The (0 1 0) face of F8MgSrZn2 (No. 65) (3.5 Å thick layer) was studied in vdW-DF3-opt1, where its theoretical Eg equals 3.61 eV.